DFT results

## tetragonal MgYLa2O (P4/mmm)
r2SCAN results
computed Eg: 0.00 eV